- CaY2SnO6 [P1]: PBE volume per atom 15 Å³ per atom
- P2O2ClF3 [#4]: r2SCAN+rVV10 net magnetic moment μ 0.0 Bohr magnetons per atom